Calculated properties

Task: estimate the r2SCAN result for the (001) surface of Ti6C5 (space group C2/m) (ending in half a plane of C over 3 Ti).
Answer: average surface stress (f_xx + f_yy)/2 (positive in tension) -0.8 N/m

Task: estimate the r2SCAN result for a (010) slab of Au3Sc (space group Pmmn) (terminated by half a layer of Au over ScAu).
Answer: average surface stress (f_xx + f_yy)/2 (positive in tension) 1.2 N/m

Task: estimate the r2SCAN result for a (103) slab of Ag3Mg4 (space group I4/mmm) (terminated by half a layer of Ag over Mg, Mg, Ag and Ag).
Answer: average surface stress (f_xx + f_yy)/2 (positive in tension) 1.3 N/m

Q: What does r2SCAN give for a (210) slab of InLa2Ge2 (space group P4/mbm) (terminated by half a layer of In over Ge)?
A: The average surface stress (f_xx + f_yy)/2 (positive in tension) is 0.8 N/m.

Q: What does r2SCAN give for a (100) slab of CuLaBaS3 (space group Pnma) (terminated by half a layer of Cu over S, Ba, S, S, La, La, S, S, Ba, S and 2 Cu)?
A: The average surface stress (f_xx + f_yy)/2 (positive in tension) is 1.1 N/m.

Q: What does r2SCAN give for a (110) slab of InCo2U2 (space group P4/mbm) (terminated by half a layer of In over U)?
A: The average surface stress (f_xx + f_yy)/2 (positive in tension) is 1.9 N/m.

Q: What does r2SCAN give for the (103) surface of Ba2CaCu2HgO6 (space group P4/mmm) (ending in half a plane of CaHg over CuO)?
A: The average surface stress (f_xx + f_yy)/2 (positive in tension) is 0.9 N/m.

Q: What does r2SCAN give for a (101) slab of RuTiSi (space group Pnma) (terminated by Si over Ti)?
A: The average surface stress (f_xx + f_yy)/2 (positive in tension) is 0.3 N/m.

Q: What does r²SCAN+rVV10 give for a (20-1) slab of diantimony triselenide (space group C2/m) (terminated by SbSe over Se and Sb)?
A: The average surface stress (f_xx + f_yy)/2 (positive in tension) is 0.3 N/m.

Task: estimate the r2SCAN result for the (103) surface of LiUN2 (space group I41/amd) (ending in Li over half a plane of N and N).
Answer: average surface stress (f_xx + f_yy)/2 (positive in tension) 1.3 N/m

Task: estimate the r2SCAN result for a (100) slab of Fe3S (space group I-4) (terminated by Fe over S and Fe).
Answer: average surface stress (f_xx + f_yy)/2 (positive in tension) 1.2 N/m

Q: What does r2SCAN give for the (100) surface of Zn2GeAs4 (space group Pnma) (ending in As over Zn2GeAs)?
A: The average surface stress (f_xx + f_yy)/2 (positive in tension) is 0.5 N/m.

Task: estimate the r2SCAN result for a (010) slab of Ru6WSc5 (space group Cmmm) (terminated by 2 Sc over 2 Ru).
Answer: average surface stress (f_xx + f_yy)/2 (positive in tension) 1.0 N/m

Task: estimate the r2SCAN result for a (110) slab of ZnHg2S3 (space group Cmc21) (terminated by S over HgZnS).
Answer: average surface stress (f_xx + f_yy)/2 (positive in tension) 0.0 N/m

Task: estimate the r2SCAN result for a (131) slab of Sc6Se2S3 (space group C2/m) (terminated by Sc6Se2S3 over Sc6Se2S3).
Answer: average surface stress (f_xx + f_yy)/2 (positive in tension) 2.0 N/m

Q: What does r2SCAN give for a (100) slab of Sn2Co2Th (space group P4/nmm) (terminated by Sn2Co2Th over Sn2Co2Th)?
A: The average surface stress (f_xx + f_yy)/2 (positive in tension) is 1.6 N/m.

Task: estimate the r2SCAN result for the (110) surface of CaCr2Al20 (space group Fd-3m) (ending in half a plane of CrAl over 2 Al).
Answer: average surface stress (f_xx + f_yy)/2 (positive in tension) 2.1 N/m

Task: estimate the r2SCAN result for a (101) slab of Au5SrBa5 (space group C2/m) (terminated by Au5SrBa5 over Au5SrBa5).
Answer: average surface stress (f_xx + f_yy)/2 (positive in tension) 0.3 N/m

Task: estimate the r2SCAN result for the (111) surface of Ni2NbSn (space group Fm-3m) (ending in half a plane of Sn over Ni).
Answer: average surface stress (f_xx + f_yy)/2 (positive in tension) 3.3 N/m

Q: What does r²SCAN+rVV10 give for a (110) slab of cadmium polonide (space group F-43m) (terminated by CdPo over CdPo)?
A: The average surface stress (f_xx + f_yy)/2 (positive in tension) is 0.4 N/m.

Q: What does r2SCAN give for a (100) slab of CaAs3 (space group P-1) (terminated by As over Ca)?
A: The average surface stress (f_xx + f_yy)/2 (positive in tension) is 0.6 N/m.

Task: estimate the r²SCAN+rVV10 result for a (001) slab of thallium monoiodide (space group Cmcm) (terminated by half a layer of TlI over TlI).
Answer: average surface stress (f_xx + f_yy)/2 (positive in tension) 0.1 N/m

Q: What does r2SCAN give for a (201) slab of Ag2CrO6P (space group C2/m) (terminated by Ag2O over 3 O)?
A: The average surface stress (f_xx + f_yy)/2 (positive in tension) is 1.4 N/m.

Task: estimate the r2SCAN result for a (101) slab of thallous tetrafluoroborate (space group Pnma) (terminated by Tl over 2 F).
Answer: average surface stress (f_xx + f_yy)/2 (positive in tension) 0.2 N/m

Task: estimate the r2SCAN result for a (021) slab of Fe2Zr3Si3 (space group Cmcm) (terminated by ZrFe over Si).
Answer: average surface stress (f_xx + f_yy)/2 (positive in tension) 1.5 N/m

Q: What does r²SCAN+rVV10 give for a (010) slab of AgTe2Se4 (space group P-1) (terminated by half a layer of Ag over Se)?
A: The average surface stress (f_xx + f_yy)/2 (positive in tension) is -0.4 N/m.

Q: What does r2SCAN give for a (010) slab of Ni6Ba8N7 (space group C2/c) (terminated by 2 Ba over 2 N)?
A: The average surface stress (f_xx + f_yy)/2 (positive in tension) is 0.6 N/m.

Task: estimate the r2SCAN result for a (001) slab of Pt2ScSi (space group Cmcm) (terminated by half a layer of ScSi over Pt).
Answer: average surface stress (f_xx + f_yy)/2 (positive in tension) 1.3 N/m

Q: What does r2SCAN give for a (11-1) slab of Hg2P3Cl (space group C2/c) (terminated by Hg over Cl)?
A: The average surface stress (f_xx + f_yy)/2 (positive in tension) is 0.5 N/m.

Task: estimate the r2SCAN result for the (001) surface of LiGe (space group I41/amd) (ending in Li over Ge).
Answer: average surface stress (f_xx + f_yy)/2 (positive in tension) 1.3 N/m

Q: What does r²SCAN+rVV10 give for a (013) slab of BiGe4Te5 (space group Immm) (terminated by half a layer of Te over Ge)?
A: The average surface stress (f_xx + f_yy)/2 (positive in tension) is 0.1 N/m.

Q: What does r2SCAN give for a (110) slab of YSrBS4 (space group P21/m) (terminated by B over half a layer of S and 2 S)?
A: The average surface stress (f_xx + f_yy)/2 (positive in tension) is 0.8 N/m.